compound; space group; system; functional; remark; result
aqueous cleavage of the Sn-O bond of Sn(OH)3-OSn(OH)2CH3 (a cluster model of a tin-oxo resist) by H2O2 (keeping its O-O bond); -; with 3 extra explicit water molecules and 1 M etchant, route where the new group first attaches to the metal; ωB97M-V/C-PCM//B3LYP-D4; "this method missed its lab check; the metal has fewer neighbors than in many solids, so may react far more easily than its film; the metal may hold too few waters; ωB97M-V's barriers on metals are below measured ones; forms with a further bridge, which can be much lower, were left out"; "Gibbs free energy barrier at 25 °C (largest rise from the reactants or any preceding minimum) 44.3 kJ/mol; log10 of the Eyring rate constant per bond (s⁻¹) at 25 °C and 1 M etchant 5.0"
zinc-blende CdTe; F-43m; Cu on Cd's site, charge -1, atom: Te with 1 Cu at 2.61 Å and 3 Cd at 2.82 Å, 2.6 Å from the defect; r²SCAN; -; "net Bader charge on Te in the ground state -0.55 e; Δq_Bader(Te) relative to the pristine bulk 0.06 e"
detachment of a ligand from Rh(acac)3* to form Rh(acac)2* and acac* on the (100) facet of rhodium; -; acac: acetylacetonate; harmonic transition-state theory on RPBE//rev-vdW-DF2; "DFT didn't follow the whole path; the reactant is unbound in this method, so this means little"; "decadic logarithm of the forward rate coefficient in s⁻¹ at 200 °C 4.7; decadic logarithm of the forward rate coefficient in s⁻¹ at 300 °C 6.1; decadic logarithm of the forward rate coefficient in s⁻¹ at 400 °C 7.2"
alpha-Al2O3; R-3c; W on Al's site, net spin 2 μB at charge +1 and 3 μB at charge 0; r²SCAN; "a lower state was found; such barriers missed their lab check, and real ones can be far lower"; "ΔE_b for electron capture, q = +1 (classical, from potential energy curves along the configuration coordinate) 1.45 eV; activation barrier for capture of an electron at charge +1, Marcus model 1.46 eV; classical barrier for hole capture at charge state 0 (configuration-coordinate diagram) 1.55 eV; activation barrier for capture of a hole at charge 0, Marcus model 1.44 eV"
tungsten (W); -; Au–vacancy pair (V_W–Au_W), in the lowest-energy configuration along its migration path; PBEsol; this method missed its lab check; "P_min, lowest principal value of the elastic dipole tensor P_ij (P > 0 for expansion) -13.4 eV; intermediate eigenvalue of the elastic dipole tensor (positive for lattice expansion) -8.6 eV; highest principal component of the elastic dipole tensor, P_max (positive for expansion of the host) -8.6 eV"
hexagonal lanthanum oxide; P-3m1, No. 164; O–Al defect pair (O_i–Al_La), charge +1, spin 1/2, about C1 symmetry, nucleus: La with 7 O at 2.34 to 2.72 Å, 4.79 Å from the atom with the most spin; r2SCAN on HSE06 geometries; -; Voronoi atomic spin population ρ 0.006 electrons
rutile GeO2; P42/mnm; Al on Ge's site next to N on O's site, charge +4, C1 symmetry; PBEsol at r2SCAN's lattice; "the defect has a further local mode, which wasn't calculated; further local modes may be missing"; "average distance between the defect N atom and 2 neighboring O atoms 1.274 Å; average distance between the defect Al atom and 3 neighboring O atoms 1.744 Å"
amorphous InGaZnO4 with 6.9 OH per nm²; -; "band of the O-H stretch of OH bonded to Ga (mixed with the O-H stretch of OH bonded to In and Zr; one mode per cell) at the reacting site after the step O-ZrCl3* + H2O → O-ZrCl2(OH)* + HCl (earlier: ZrCl4 binds at O-H and loses Cl as HCl), 1.2 nm² cell"; PBEsol; "not checked against measurements; one small patch, and a learned potential made the glass; other bonds also changed, which the equation doesn't show; the product may have lower forms"; I_IR per cell (E ⊥ surface) 16 km/mol
Si; Fd-3m; N on Si's site at the extrinsic stacking fault on (111), charge 0, with its carrier, as in a heavily doped crystal; r2SCAN (VASP); -; ΔV_rel at a site remote from the fault plane -26.0 Å3
polar orthorhombic (Pca21) ZrO2 with Al on 6.25% of the cation sites and Ta on 6.25% of the cation sites; -; ε = 0% (biaxial), (001) film, Zr28Al2Ta2O64 SQS supercell, uniform P reversal, oxygen moving across the cation planes via a Pbcm structure; r2SCAN+rVV10; -; "V/N_cation at the transition state 32.71 Å3; calculated electronic band gap (at the transition state) 4.08 eV"
O at an interstitial site in amorphous In-Ga-Zn oxide (In:Ga:Zn = 3:1:1 at. ratio); -; site hosting a peroxo group at defect charge 0, one O neighboring Zn at 1.99 Å and In at 2.18 Å, its partner three In at 2.15, 2.24 and 2.64 Å, Fermi level at the bottom of the conduction band, with respect to 1/2 O2; HISS; "a learned potential made the glass; not checked against measurements, and a related check on crystals missed; one site in one model; includes a lasting rearrangement of the glass"; defect formation energy, q = -2 -1.34 eV
the reaction HCOOH* → HCOO* + H* on Ru(0001) precovered with 1.3 (Cp) per nm²; -; 1.59 nm² cell; rev-vdW-DF2; this method missed its lab check on clean surfaces' barriers; "barrier height from the adsorbed reactant to the transition state 0.18 eV; E_TS − E(separately adsorbed products) 1.42 eV"
tetragonal tungsten disilicide (WSi2); I4/mmm, No. 139; Ir in solid solution, rich limits from the elemental reference phases or the onset of spontaneous vacancy formation, neglecting secondary compound phases; r²SCAN; "not checked against measurements; may not be converged with the cell's size; this route is in doubt"; "activation energy for interstitial diffusion at equilibrium under W-rich conditions, referenced to the most stable site 6.93 eV; activation energy for interstitial diffusion at equilibrium under Si-rich conditions, referenced to the most stable site 7.87 eV"
SiO2 on Si0.75Ge0.25(110) strained to the silicon lattice; -; Si dangling bond (backed by three Si, a centre of the Pb family) near the interface, 0.9 Å into the Si0.75Ge0.25 from interface 1, total charge 0, reaction: Si-H + HF → Si-F + H2; HSE06; "one path at one site in one model; not checked against measurements"; "activation barrier in the forward direction 1.70 eV; back-reaction barrier, E_b,rev 2.26 eV; ΔE = E_final − E_initial -0.56 eV"
a (001) superlattice of anatase TiO2 and SiO2; -; 2 and 1 cation planes in turn, stress-free, space group C2/c; PBEsol; not checked against measurements; "wavenumber of the lowest-lying optic mode at the Brillouin-zone centre (36-atom cell, no LO–TO splitting) 85 1/cm; highest optic-mode wavenumber at the Brillouin-zone centre (cell of 36 atoms, LO–TO splitting omitted) 876 1/cm"
GaEt3 adsorbed on bare rutile SnO2(110); -; coverage 0.78 per nm², intact; RPBE-D3//r2SCAN+rVV10; "not checked against measurements; its spin isn't that in which it was relaxed; partly dissociated, with a bond stretched by over 18%; the gap nearly closes, so it's sensitive to the cell and method; depends on the slab's thickness; at best metastable, as a reacted form is lower in r2SCAN+rVV10"; E_ad (negative values indicate attraction to the surface) -1.43 eV
Si0.5Ge0.5(100), with OH on each dimer's Si and H on its Ge, on alternate sides of the row; -; "band of the Si-O stretch of OH bonded to Si (mixed with the bend of OH bonded to Si; motion of the slab's own bonds; the lower in wavenumber of 2 such; 3 modes per cell) at the reacting site before the step O-H* + MoO2Cl2 → O-MoO2Cl* + HCl, 1.2 nm² cell"; rev-vdW-DF2; "not checked against measurements; one random arrangement of the alloy"; I_IR per cell (E ⊥ surface) 200 km/mol
amorphous Ga2O3 (a-Ga2O3); -; O atom (of those within 4 Å) whose 1s level changes most at an O vacancy (charge +2); r²SCAN; "such values missed their lab check; a learned potential made the glass; some sites aren't minima in HSE06; some sites include a lasting rearrangement of the glass"; "unsigned ¹⁷O QCC (C_Q), avg. of 39 sites 5.58 MHz; 39-site minimum of the magnitude of C_Q = eQV_zz/h for O-17 3.55 MHz; largest absolute ¹⁷O quadrupole coupling constant C_Q among 39 sites 7.66 MHz; variability (1 SD) in the magnitude of the ¹⁷O QCC (C_Q) across 39 sites 1.08 MHz; ⟨abs(C_Q)⟩ of ¹⁷O over 34 sites bonded to 3 Ga 5.75 MHz; ⟨abs(C_Q)⟩ of ¹⁷O over 3 sites bonded to 4 Ga 3.85 MHz"
1T-hafnium disulfide; P-3m1, No. 164; B dopant on a S site; r2SCAN+rVV10 with HSE06 band edges; -; "ZPL (h⁺ capture at q = +1) 1.01 eV; Franck–Condon shift for hole capture at charge +1 0.35 eV; mean phonon energy ħω for hole capture at q = +1 40 meV; Huang–Rhys factor (lower bound) for hole capture in the +1 charge state 8.7; ΔE_b (classical, nonradiative hole capture, q = +1) 0.32 eV; spectral width of the emission at T = 300 K (h⁺ capture, initial q = +1) 0.34 eV"
gaseous Zr(vinyl)(OMe)3; -; name: trimethoxo(vinyl)zirconium; G0W0@ωB97X-D3(BJ)//ωB97X-D3(BJ); not checked against measurements; "vertical ionization energy from occupied level 1 (counted from the HOMO, degenerate levels as one) 9.3 eV; vertical ionization energy from occupied level 2 (counted from the HOMO, degenerate levels as one) 9.5 eV; vertical ionization energy from occupied level 3 (counted from the HOMO, degenerate levels as one) 10.2 eV; vertical ionization energy from occupied level 4 (counted from the HOMO, degenerate levels as one) 10.6 eV; vertical ionization energy from occupied level 5 (counted from the HOMO, degenerate levels as one) 11.2 eV; vertical ionization energy from occupied level 6 (counted from the HOMO, degenerate levels as one) 13.1 eV"
trigonal tantalum hemicarbide (Ta2C); P-3m1, No. 164; interstitial N diffusion; PBEsol on rescaled r2SCAN geometries; not checked against measurements; "diffusion barrier in the (001) plane without zero-point correction 2.72 eV; activation energy for migration in the (001) plane including r2SCAN zero-point energy 2.72 eV"
gallium phosphide (GaP); -; Si–Si defect pair (Si_Ga–Si_Ga), charge +1, spin 1/2, about C2v symmetry, nucleus: Si with 4 P at 2.28 to 2.31 Å, part of the defect and with the most spin, mean of 2 alike; PBEsol on HSE06 geometries; the isotropic part lacks core polarization; "²⁹Si a_iso -270 MHz; axial component b of the ²⁹Si hyperfine tensor (A∥ = a + 2b) -9.47 MHz"
In-Ga-O in the amorphous phase (In:Ga at. ratio 1:2); -; "O atom (bonded to 2 In and 1 Ga; 3.78 Å from the defect) at an O vacancy (charge +2; the missing O was bonded to 2 In and 1 Ga; nearest metals In at 2.2 Å, In at 2.3 Å, Ga at 2.8 Å, Ga at 3.3 Å and Ga at 3.5 Å)"; HSE06 on r2SCAN geometries; "such values missed their lab check; a learned potential made the glass; includes a lasting rearrangement of the glass"; ¹⁷O quadrupole coupling constant (C_Q) 5.45 MHz
3-atom Cu cluster on the bare GaAs(110) surface; -; most stable structure located, not reacted with the substrate; r2SCAN+rVV10; "this method missed its lab check; the intact adatom is only metastable"; E_b/n relative to isolated adatoms (positive = attractive) 0.50 eV
amorphous indium gallium zinc oxide with an atomic ratio of In:Ga:Zn = 2:1:1; -; "O atom (bonded to 2 In and 2 Zn; 3.29 Å from the defect) at an O vacancy with one H 2.6 Å away (charge -1; as H on metal; the missing O was bonded to 2 In and 2 Zn; the metals nearest to the vacant site are Zn at 1.6 Å, In at 1.9 Å, In at 2.1 Å, Zn at 2.5 Å and Zn at 3.5 Å)"; LAK on r2SCAN geometries; "such values missed their lab check; a learned potential made the glass; metals trap two of the electrons, and in HSE06 such forms are almost never as stable as charge +1"; ¹⁷O quadrupole coupling constant (C_Q) 1.32 MHz
monoclinic hafnium oxide; -; Cu–Zr defect pair (Cu_i–Zr_Hf), charge +2, spin 1/2, about C1 symmetry, nucleus: Hf with 7 O at 2.04 to 2.23 Å and 1 Cu at 2.55 Å, 2.55 Å from the atom with the most spin, the higher in isotropic coupling's size of 2 such; HSE06; -; "Voronoi atomic spin population ρ -0.005 electrons; d contribution to the site's PAW-sphere spin magnetisation -0.004 electrons"
a free-standing (110) film of 6 cation layers cut from rutile (P42/mnm) TiO2; -; 2×1 cell, bare, doped with 2 Nd for Ti and 1 O vacancy per 38 Å² cell, dopants in the middle layers; r2SCAN on r2SCAN+rVV10 geometries; not checked against measurements; "solution energy (taking up hexagonal Nd2O3 and giving off rutile TiO2) 0.544 eV per Nd; abs. change in face-to-face E_vac offset (doped vs. undoped) 0.46 eV"
the aqueous cleavage of the Si-Si bond of SiH2-SiH2 in the ring SiH2(SiH2)4 (a cluster model of amorphous silicon) by OH⁻; -; 3 further explicit waters, etchant at 1 mol/L, associative path; ωB97M-V/SMD//B3LYP-D4; this method missed its lab check; "free energy of the pre-reaction complex with respect to the isolated reactants at 25 °C 29.4 kJ/mol; Gibbs free energy change at 25 °C from the separated reactants to transition state 1 (Si-O bond-forming step) 42.8 kJ/mol; G(first intermediate, adduct) − G(separated reactants) at 25 °C 24.8 kJ/mol; relative Gibbs energy of TS2 (Si-Si cleavage, 25 °C, separated reactants = 0) 53.2 kJ/mol; relative Gibbs energy ΔG of INT2 (bond cleaved, incoming group bound to the central atom, 25 °C, separated reactants as zero) 10.4 kJ/mol; ΔG(TS3, H transfer) vs. separated reactants at 25 °C 23.6 kJ/mol"
clean θ-TaN(0001) (Ta-terminated); -; ordered monolayer of the amine C6H7N (R-NH2 → RNH2*, R = phenyl), packing density 3.84 molecules/nm², 2 per supercell; optB88-vdW on rev-vdW-DF2 geometries; "this kind of calculation missed its lab check; such changes were mostly too negative; noisy by about 0.05 eV; a ring has leant over, and binds through its carbons"; work-function modification Δϕ due to the coating -2.35 eV
a-Al2O3/a-InGaZnO4 stack; -; "Ga atom (bonded to 4 O at 1.82 to 1.87 Å; 1.8 Å from the defect's centre; 2.5 Å into the amorphous InGaZnO4 from the interface) at an O vacancy (charge +2; 3.9 Å into the amorphous InGaZnO4 from the interface) in a stack"; HSE06 ΔSCF; "atoms' shifts narrowly missed their lab check; one small model of the interface; includes a wider rearrangement of the stack; an unsure alignment"; Ga 2p CLS vs. the same atom with the defect absent 0.03 eV
amorphous In-Ga-Zn oxide (In:Ga:Zn = 1:3:6); -; "O atom (bonded to 2 Ga and 1 Zn; 3.05 Å from the defect) at an O vacancy (charge 0; the missing O was bonded to 1 Ga and 3 Zn; nearest metals Ga at 1.4 Å, Zn at 1.7 Å, Zn at 1.8 Å, Zn at 2.5 Å and Zn at 3.5 Å)"; r²SCAN; "not checked against measurements; a learned potential made the glass; with the core hole its sign may differ"; "initial-state O 1s core-level binding energy shift relative to the O average in the defect-free film -0.40 eV; initial-state contribution to the O 1s binding energy shift, referenced to the same atom with no defect present -0.25 eV"
Si–N bond-breaking reaction of Si(NH2)3-N(SiH3)2 (a cluster representing silicon nitride) with HF and H3PO4 in water; -; 1 M pre-complexed etchant, +3 explicit H2O, associative route; PBE0-D3(BJ)/SMD//B3LYP-D4; "this method missed its lab check; the change with temperature is unreliable; probably overstates the barrier, as another protonated group would leave first; rough, as its top isn't a saddle; ωB97M-V's Si-N barriers are far below those from measured etch rates"; "common logarithm of the transition-state theory (TST) rate per bond per second with 1 molar pre-associated etchant at 80 °C -3.8; common logarithm of the transition-state theory (TST) rate per bond per second with 1 molar pre-associated etchant at 160 °C -0.7"